First-principles data

r2SCAN predicts that Cu1 F6 Ti1 (P-1) (at 300 K) has a lattice component of thermal conductivity (κl) of 2.9 W/m-K, a lattice thermal conductivity κ_pure of isotopically pure material of 2.9 W/m-K, a κL at 100 nm grain size of 2.6 W/m-K, a lattice contribution to the thermal diffusivity of 1.1 mm²/s, a ρc_v of 2.71 MJ/(m³ K) and a heat-capacity-weighted anharmonic linewidth-to-frequency ratio in percent of 5.5.

r2SCAN+U gives Co3 La4 Mn1 O12 (P-1) (at 300 K) a κL,a of 4.4 W/m-K, a lattice thermal conductivity κl in the b direction of 3.9 W/m-K and a lattice thermal conductivity κl in the c direction of 3.3 W/m-K.

r2SCAN gives Al2 S8 Zn5 (I-4m2) (at 300 K) a κL,a of 11 W/m-K, a lattice thermal conductivity κl in the b direction of 11 W/m-K and a lattice thermal conductivity κl in the c direction of 12 W/m-K.

r2SCAN+U+rVV10 predicts that CrBr2 (C2/m) (at 300 K) has a κL,a of 1.9 W/m-K, a lattice thermal conductivity κl in the b direction of 8.8 W/m-K and a lattice thermal conductivity κl in the c direction of 0.70 W/m-K.